- trigonal W₂CrCsO₈ [P3̄m1]: HSE computed VBM–CBM gap 4.68 eV
- trigonal PtRaPoO₆ [P312]: HSE computed VBM–CBM gap 2.28 eV
- monoclinic VPuKO₅ [C2/c]: HSE computed VBM–CBM gap 2.57 eV
- orthorhombic YTeO₃Br [Pnma]: r²SCAN computed VBM–CBM gap 4.16 eV
- orthorhombic BiZnSr₂As [Cmc2₁]: HSE computed VBM–CBM gap 0.58 eV
- orthorhombic GaLaBaO₄ [P2₁2₁2₁]: GW (G0W0 from r2SCAN) computed VBM–CBM gap 6.28 eV
- Ba2Bi [P4/nmm]: HSE computed VBM–CBM gap 0.38 eV
- monoclinic CrBrCl₂ [C2/m]: r2SCAN+U+rVV10 computed VBM–CBM gap 2.19 eV
- tetragonal SnAu₂Y₂ [P4/mbm]: HSE computed VBM–CBM gap 0.00 eV
- hexagonal SnCuAc [P6₃/mmc]: HSE computed VBM–CBM gap 0.00 eV
- orthorhombic Na₂CaVO₉P₂ [Pnma]: HSE computed VBM–CBM gap 4.05 eV
- PrTeI [Pmmn]: HSE (remark: 4f levels left out) computed VBM–CBM gap 0.94 eV
- monoclinic InAg₂Se₃ [Cc]: HSE computed VBM–CBM gap 0.00 eV
- monoclinic C₅H₅NO₃S [P2₁/c]: HSE computed VBM–CBM gap 4.26 eV
- tetragonal Ga₂BaTe₄ [I422]: HSE computed VBM–CBM gap 1.13 eV
- monoclinic BiPbF₇ [P2₁]: HSE computed VBM–CBM gap 3.19 eV